Relaxed structures from a DFT study of interstitial Cu at the In core of the perfect 60° dislocation in InP (F-43m)

They can include metastable forms and reference structures, such as a clean host or a free molecule. Learned potentials proposed many of the starting structures, and made any amorphous part.

The defect in the dipole's cell (CuIn288P288, charge +1), relaxed in r2SCAN:
577
Lattice="19.6787 -20.5315 -0.9592 23.5939 20.5315 0.4259 0 0 16.707" pbc="T T T"
P 23.929 -3.849 -0.06
In 19.048 -2.974 -0.066
In 26.338 -2.996 -0.053
P 16.707 -3.879 0.042
P 21.71 -7.255 0.125
P 29.089 -7.186 0.139
In 24.115 -6.41 0.093
P 31.573 -3.565 0.094
P 21.517 -17.533 0.214
In 23.976 -16.655 0.206
P 24.137 -14.088 0.226
In 26.583 -13.255 0.23
P 26.641 -10.667 0.193
In 21.778 -9.815 0.201
In 29.076 -9.803 0.217
In 16.908 -6.415 0.209
In 31.515 -6.227 0.193
P 11.417 -0.624 0.247
In 16.818 -16.679 0.274
P 16.949 -14.125 0.339
In 19.347 -13.238 0.264
P 19.378 -10.683 0.262
In 14.629 -9.841 0.402
P 14.551 -7.314 0.411
In 34.198 -2.9 0.412
P 12.247 -10.707 0.541
In 12.057 -3.077 0.457
In 9.827 -6.608 0.648
P 42.138 -0.466 0.587
In 37.48 0.433 0.622
P 35.003 -0.42 0.702
P 7.409 -7.319 0.772
P 9.799 -4.123 0.807
P 38.01 2.954 0.775
In 5.353 -2.927 0.936
In 33.452 4.066 0.942
In 35.874 7.313 0.904
P 33.456 6.568 1.028
P 6.039 -0.444 1.144
In 1.319 0.467 1.11
P 31.103 3.169 1.08
In 31.015 10.703 1.123
In 8.572 0.389 1.171
P 9.212 2.902 1.197
In 28.647 7.367 1.206
P 28.621 9.884 1.208
In 11.793 3.609 1.279
P 11.772 6.257 1.257
P 26.309 6.42 1.301
In 14.185 7.21 1.321
P 14.206 9.827 1.258
P 21.483 9.813 1.344
In 16.642 10.672 1.326
In 23.877 10.697 1.313
P 16.724 13.257 1.329
P 23.948 13.251 1.35
In 26.34 14.157 1.305
P 16.852 2.956 1.442
In 26.426 3.875 1.369
P 19.111 6.389 1.382
In 21.511 7.253 1.373
In 19.17 14.092 1.37
P 19.399 16.655 1.438
P 26.541 16.703 1.399
In 21.858 17.547 1.442
P 14.917 -0.554 1.469
P 24.093 2.956 1.469
In 19.256 3.824 1.471
In 17.257 0.405 1.63
P 22.155 -0.465 1.722
P 29.315 -0.423 1.716
In 24.516 0.423 1.713
P 20.278 -3.849 2.042
In 22.659 -2.991 2.003
P 27.675 -3.805 2.071
In 15.497 -3.002 2.112
In 30.115 -2.904 2.122
In 31.421 0.837 2.05
P 25.372 -7.243 2.193
In 20.487 -6.399 2.208
In 27.794 -6.385 2.211
In 20.361 -16.658 2.307
P 20.523 -14.1 2.347
In 22.941 -13.23 2.314
P 22.99 -10.665 2.291
P 30.275 -10.722 2.319
In 25.412 -9.818 2.275
P 18.109 -7.274 2.298
P 32.728 -7.16 2.305
P 17.94 -17.57 2.353
In 15.815 -13.231 2.441
In 18.193 -9.819 2.356
P 15.809 -10.694 2.477
In 13.364 -6.472 2.513
In 35.199 -6.391 2.454
P 13.217 -3.954 2.523
P 35.389 -3.81 2.507
In 11.054 -9.9 2.646
In 37.908 -2.996 2.571
P 11.016 -7.396 2.716
P 38.566 -0.489 2.704
In 41.02 0.432 2.682
In 34.057 0.681 2.83
In 6.282 -6.432 2.88
In 8.771 -3.17 2.925
In 36.958 3.921 2.874
P 6.369 -3.901 3.006
P 34.561 3.164 3.004
P 37.021 6.446 2.971
In 32.26 7.386 3.123
P 2.446 -0.428 3.195
In 4.917 0.466 3.228
In 29.91 4.042 3.177
P 32.222 9.893 3.185
P 9.522 -0.73 3.29
P 5.478 2.996 3.252
In 7.989 3.8 3.28
P 8.102 6.385 3.283
P 29.874 6.551 3.258
In 10.567 7.188 3.332
In 13.002 10.744 3.331
In 27.441 10.73 3.317
In 13.553 0.261 3.433
P 13.135 2.843 3.39
P 15.45 6.371 3.425
In 25.11 7.284 3.401
P 17.86 9.811 3.42
P 25.067 9.831 3.392
In 20.279 10.667 3.434
P 27.48 13.265 3.378
In 22.777 14.114 3.447
P 27.642 3.008 3.45
In 15.549 3.784 3.499
In 22.883 3.841 3.546
P 22.735 6.396 3.461
In 17.871 7.235 3.463
P 20.361 13.232 3.455
P 23.006 16.67 3.523
In 25.428 17.591 3.5
P 20.508 2.966 3.579
P 18.537 -0.457 3.761
P 25.754 -0.473 3.834
In 20.907 0.423 3.775
In 28.069 0.494 3.767
P 23.929 -3.848 4.117
In 19.048 -2.974 4.111
In 26.339 -2.993 4.123
P 16.707 -3.879 4.218
P 21.71 -7.255 4.302
P 29.088 -7.19 4.316
In 24.115 -6.409 4.27
P 31.572 -3.57 4.271
P 21.518 -17.532 4.39
In 16.815 -16.679 4.449
In 23.976 -16.655 4.383
P 24.136 -14.088 4.403
In 26.583 -13.256 4.408
In 19.351 -13.238 4.442
P 19.379 -10.683 4.44
P 26.641 -10.669 4.37
In 21.779 -9.815 4.379
In 29.076 -9.805 4.395
In 16.908 -6.415 4.386
In 31.514 -6.23 4.371
P 11.417 -0.624 4.424
P 16.955 -14.126 4.517
In 14.628 -9.842 4.577
P 14.551 -7.315 4.587
In 12.057 -3.077 4.633
In 34.197 -2.898 4.587
P 12.248 -10.71 4.715
In 9.826 -6.61 4.822
P 42.14 -0.466 4.764
In 37.474 0.434 4.798
P 7.41 -7.326 4.948
P 35 -0.42 4.875
P 38.007 2.955 4.947
P 9.799 -4.125 4.984
In 5.352 -2.927 5.113
In 33.451 4.064 5.115
In 35.865 7.309 5.071
P 31.096 3.176 5.241
P 33.448 6.569 5.182
P 6.039 -0.444 5.322
In 8.572 0.389 5.347
In 1.32 0.468 5.286
In 31.016 10.695 5.288
P 9.212 2.902 5.373
P 11.771 6.257 5.433
In 28.657 7.355 5.364
P 14.206 9.827 5.434
P 28.621 9.876 5.39
In 11.793 3.609 5.456
In 26.438 3.877 5.532
P 26.312 6.422 5.484
In 14.185 7.21 5.497
In 21.519 7.252 5.549
P 21.486 9.813 5.521
In 16.641 10.672 5.502
In 23.881 10.694 5.488
P 23.949 13.249 5.527
P 16.723 13.257 5.505
In 19.169 14.092 5.546
In 26.343 14.151 5.481
P 14.917 -0.554 5.646
P 16.851 2.956 5.619
P 24.101 2.958 5.643
In 19.255 3.825 5.648
P 19.116 6.391 5.559
P 19.399 16.655 5.615
P 26.542 16.699 5.576
In 21.858 17.547 5.619
In 17.258 0.405 5.807
P 22.155 -0.464 5.898
P 29.32 -0.421 5.89
In 24.517 0.424 5.887
P 20.278 -3.849 6.219
P 27.676 -3.804 6.247
In 22.659 -2.99 6.179
In 31.42 0.853 6.216
In 15.497 -3.002 6.288
In 30.115 -2.901 6.297
P 25.372 -7.243 6.37
In 20.487 -6.399 6.384
In 27.794 -6.384 6.387
P 17.941 -17.57 6.528
In 20.361 -16.658 6.484
P 20.523 -14.1 6.527
In 22.941 -13.23 6.492
P 22.99 -10.665 6.469
P 30.275 -10.723 6.496
In 18.193 -9.819 6.532
In 25.412 -9.818 6.452
P 18.108 -7.274 6.474
P 32.728 -7.162 6.482
In 15.815 -13.231 6.615
In 35.199 -6.393 6.63
P 15.809 -10.695 6.653
In 13.364 -6.472 6.689
P 13.217 -3.954 6.7
P 35.389 -3.812 6.682
In 37.907 -2.996 6.747
In 11.055 -9.9 6.817
P 11.016 -7.397 6.892
P 38.568 -0.489 6.876
In 41.021 0.432 6.858
In 34.051 0.674 7.005
In 36.96 3.921 7.047
In 6.282 -6.433 7.052
In 8.771 -3.171 7.1
P 37.021 6.446 7.14
P 6.369 -3.902 7.182
P 34.566 3.157 7.174
In 29.909 4.047 7.329
In 32.261 7.385 7.276
P 2.445 -0.427 7.371
In 4.916 0.467 7.405
P 5.478 2.996 7.43
P 29.875 6.554 7.442
P 32.222 9.892 7.357
P 9.521 -0.73 7.467
In 7.989 3.8 7.457
P 8.102 6.385 7.46
In 10.567 7.187 7.509
In 13.001 10.743 7.508
In 27.445 10.724 7.493
In 13.552 0.261 7.609
P 13.134 2.843 7.567
P 27.643 3.009 7.623
P 15.449 6.372 7.601
P 22.739 6.396 7.641
In 17.87 7.235 7.637
In 25.115 7.283 7.578
P 17.859 9.812 7.596
P 25.069 9.83 7.571
In 20.278 10.668 7.609
P 20.361 13.233 7.632
P 27.482 13.26 7.557
In 22.776 14.115 7.622
In 15.549 3.784 7.676
In 22.885 3.841 7.717
P 23.006 16.671 7.699
In 25.427 17.592 7.674
P 20.509 2.966 7.754
P 18.538 -0.457 7.938
In 28.068 0.494 7.936
P 25.753 -0.474 8.009
In 20.909 0.423 7.952
P 23.929 -3.848 8.293
In 19.048 -2.973 8.287
In 26.339 -2.993 8.299
In 24.115 -6.409 8.446
P 16.707 -3.879 8.395
P 31.572 -3.57 8.446
P 26.641 -10.669 8.547
P 21.709 -7.255 8.479
P 29.088 -7.19 8.492
In 31.514 -6.23 8.547
P 21.517 -17.533 8.567
In 16.819 -16.679 8.625
In 23.976 -16.656 8.56
P 24.137 -14.088 8.58
In 26.583 -13.256 8.585
In 19.346 -13.238 8.621
P 19.378 -10.683 8.617
In 21.778 -9.815 8.556
In 29.076 -9.805 8.571
In 16.908 -6.415 8.562
P 11.417 -0.624 8.601
P 16.948 -14.125 8.696
In 14.629 -9.841 8.752
P 14.551 -7.315 8.764
In 12.057 -3.077 8.81
In 34.199 -2.903 8.763
P 12.248 -10.709 8.889
P 42.138 -0.466 8.942
In 9.827 -6.608 8.997
P 35.01 -0.427 9.045
In 37.481 0.432 8.971
P 7.41 -7.321 9.123
P 38.012 2.953 9.119
P 9.799 -4.124 9.16
In 35.873 7.311 9.238
In 5.353 -2.927 9.289
In 33.452 4.06 9.274
P 33.456 6.563 9.336
P 31.101 3.159 9.389
P 6.039 -0.444 9.498
In 8.572 0.389 9.524
In 1.319 0.467 9.463
In 28.658 7.356 9.538
In 31.017 10.701 9.454
P 9.212 2.902 9.55
In 11.793 3.609 9.633
P 11.771 6.257 9.61
P 14.206 9.827 9.611
P 28.626 9.875 9.576
In 26.429 3.874 9.697
P 19.111 6.39 9.734
P 26.317 6.42 9.67
In 14.185 7.21 9.674
In 21.511 7.253 9.721
P 21.483 9.814 9.696
In 16.641 10.672 9.679
In 23.877 10.697 9.661
P 16.723 13.257 9.682
P 23.948 13.252 9.702
In 19.169 14.093 9.723
In 26.34 14.157 9.653
P 14.917 -0.554 9.823
P 16.851 2.956 9.795
P 24.095 2.956 9.818
In 19.256 3.824 9.823
P 19.398 16.656 9.792
P 26.54 16.703 9.751
In 21.857 17.547 9.795
In 17.257 0.405 9.983
P 22.158 -0.464 10.076
P 29.314 -0.426 10.063
In 24.52 0.423 10.064
P 20.278 -3.85 10.396
P 27.675 -3.805 10.424
In 22.659 -2.991 10.356
In 31.428 0.83 10.359
P 25.371 -7.243 10.546
In 15.498 -3.002 10.465
In 30.115 -2.905 10.472
P 22.99 -10.665 10.645
In 25.411 -9.818 10.628
In 20.486 -6.4 10.561
In 27.793 -6.385 10.563
P 17.939 -17.571 10.705
In 20.36 -16.658 10.661
P 20.523 -14.1 10.702
In 22.941 -13.23 10.669
P 30.275 -10.722 10.673
In 18.19 -9.821 10.71
P 18.107 -7.275 10.651
P 32.727 -7.161 10.66
In 15.806 -13.233 10.795
P 15.805 -10.697 10.83
In 35.199 -6.391 10.809
In 13.365 -6.471 10.865
P 13.217 -3.954 10.877
P 35.388 -3.81 10.862
In 37.906 -2.996 10.925
In 11.06 -9.894 10.989
In 41.019 0.432 11.036
P 11.016 -7.393 11.069
P 38.564 -0.488 11.056
In 6.282 -6.431 11.229
In 34.048 0.657 11.169
In 36.97 3.916 11.22
In 8.771 -3.17 11.277
P 34.574 3.142 11.325
P 37.004 6.442 11.319
P 6.369 -3.901 11.358
In 29.881 4.005 11.448
In 32.292 7.419 11.409
P 2.445 -0.427 11.548
P 32.221 9.913 11.532
P 9.522 -0.73 11.644
In 4.917 0.467 11.581
P 5.478 2.996 11.606
In 7.989 3.8 11.634
P 8.103 6.385 11.637
P 13.135 2.843 11.744
P 29.899 6.535 11.655
In 10.567 7.187 11.686
In 25.094 7.288 11.746
P 25.062 9.835 11.745
In 13.002 10.744 11.685
In 27.432 10.741 11.661
P 27.478 13.272 11.73
In 13.553 0.261 11.786
P 27.621 3.002 11.797
P 15.449 6.371 11.778
P 22.725 6.395 11.813
In 17.869 7.235 11.814
P 17.859 9.811 11.773
In 20.277 10.668 11.786
P 20.361 13.233 11.808
In 22.776 14.116 11.798
P 20.508 2.965 11.931
In 15.549 3.784 11.853
In 22.883 3.84 11.894
P 23.006 16.671 11.876
In 25.427 17.593 11.851
P 18.536 -0.459 12.114
In 20.907 0.422 12.127
In 28.078 0.493 12.116
P 25.761 -0.471 12.189
P 23.931 -3.846 12.47
In 19.047 -2.975 12.464
In 26.341 -2.992 12.476
In 24.116 -6.408 12.623
P 16.706 -3.882 12.572
P 31.571 -3.567 12.624
P 21.518 -17.533 12.744
In 23.976 -16.655 12.737
P 26.641 -10.668 12.724
In 21.778 -9.814 12.732
In 29.076 -9.804 12.749
P 21.71 -7.254 12.656
P 29.088 -7.188 12.669
In 16.905 -6.419 12.739
In 31.514 -6.228 12.725
In 16.817 -16.68 12.803
P 24.137 -14.088 12.756
In 26.583 -13.255 12.761
In 19.347 -13.239 12.796
P 19.378 -10.683 12.794
P 11.417 -0.624 12.777
P 16.949 -14.126 12.871
In 14.623 -9.847 12.93
P 14.547 -7.319 12.941
In 34.194 -2.903 12.943
In 12.058 -3.077 12.987
P 12.234 -10.713 13.068
P 42.139 -0.466 13.118
In 9.827 -6.607 13.175
P 34.993 -0.419 13.228
In 37.473 0.432 13.15
P 7.409 -7.32 13.3
P 9.799 -4.123 13.337
P 38.007 2.954 13.3
In 33.526 4.02 13.444
In 35.878 7.309 13.428
In 5.353 -2.927 13.466
P 33.406 6.565 13.534
In 1.32 0.467 13.64
P 31.08 3.233 13.588
In 31.016 10.702 13.637
P 6.039 -0.444 13.675
In 8.572 0.389 13.701
P 9.212 2.902 13.727
Cu 31.11 5.626 13.714
In 28.594 7.398 13.718
P 28.616 9.905 13.742
In 11.793 3.609 13.81
P 11.772 6.257 13.787
P 26.284 6.419 13.836
P 14.206 9.827 13.788
In 23.875 10.698 13.84
In 26.339 14.158 13.832
In 26.429 3.878 13.88
P 19.11 6.39 13.912
In 14.185 7.21 13.851
In 21.51 7.253 13.9
P 21.482 9.814 13.874
In 16.641 10.672 13.856
P 16.724 13.257 13.859
P 23.947 13.252 13.879
In 19.169 14.092 13.9
P 26.54 16.704 13.929
P 14.917 -0.554 13.999
P 16.851 2.956 13.972
P 24.096 2.957 13.995
In 19.256 3.824 14.001
P 19.399 16.655 13.968
In 21.858 17.547 13.972
P 29.343 -0.385 14.247
In 17.258 0.405 14.16
In 24.517 0.423 14.239
P 22.156 -0.465 14.251
In 22.659 -2.991 14.532
P 20.278 -3.849 14.573
P 27.684 -3.79 14.601
In 15.498 -3.002 14.642
In 30.125 -2.882 14.65
P 25.376 -7.237 14.723
In 20.486 -6.4 14.738
In 27.799 -6.374 14.74
In 31.421 0.909 14.664
In 20.36 -16.658 14.838
In 22.942 -13.229 14.845
P 22.992 -10.663 14.822
P 30.276 -10.722 14.849
In 25.414 -9.814 14.805
P 18.107 -7.274 14.828
P 32.728 -7.161 14.836
P 17.939 -17.571 14.883
P 20.524 -14.1 14.878
In 18.191 -9.819 14.885
In 15.811 -13.23 14.969
P 15.805 -10.694 15.007
In 13.366 -6.471 15.043
In 35.2 -6.392 14.985
P 35.389 -3.81 15.038
P 13.217 -3.953 15.053
In 37.908 -2.996 15.101
In 11.062 -9.892 15.178
P 11.016 -7.391 15.246
P 38.564 -0.488 15.231
In 41.019 0.432 15.212
In 6.282 -6.432 15.409
In 34.081 0.688 15.361
In 36.976 3.921 15.405
P 6.369 -3.901 15.535
In 8.771 -3.17 15.454
P 34.575 3.17 15.545
P 37.01 6.446 15.502
P 2.445 -0.427 15.725
In 32.29 7.432 15.7
P 32.22 9.923 15.714
P 9.522 -0.73 15.82
In 4.917 0.466 15.759
P 5.479 2.996 15.783
In 7.989 3.8 15.811
In 29.858 4.023 15.774
P 8.103 6.385 15.814
P 29.879 6.56 15.763
In 27.432 10.741 15.849
P 13.135 2.843 15.92
In 10.568 7.187 15.863
In 25.095 7.289 15.935
P 17.859 9.811 15.95
P 25.062 9.835 15.922
In 13.002 10.744 15.862
P 27.478 13.272 15.908
In 13.553 0.261 15.963
P 27.603 2.993 15.981
In 15.549 3.783 16.03
P 15.449 6.371 15.955
P 22.726 6.395 15.992
In 17.869 7.235 15.992
In 20.277 10.668 15.964
P 20.361 13.233 15.985
In 22.776 14.115 15.977
In 25.427 17.593 16.029
P 20.509 2.966 16.108
In 22.885 3.84 16.074
P 23.006 16.671 16.053
P 18.537 -0.457 16.291
In 20.909 0.423 16.305
In 28.063 0.479 16.298
P 25.747 -0.478 16.365
